First-principles data

Calculations on an O atom (neighbours Ga at 1.81 Å (which has 4 O), Ga at 1.89 Å (4 O), Zn at 2.04 Å (4 O)) in low-density a-InGaZnO$_{4}$ (ρ = 4.75 g/cm³) (defect-free, quenched sample 4, 1 eV broadening, energy scale calibrated to ZnO's measured peak) with r2SCAN with a full core hole (remark: such values missed their lab check; a learned potential made the glass) yield an O K-edge onset energy (σ = 0.25 Mb) of 532.03 eV, an absorption-weighted mean photon energy ⟨E⟩ at the O K edge from 528 to 548 eV of 538.53 eV and an O K-edge NEXAFS peak energy (sole peak) of 534.5 eV.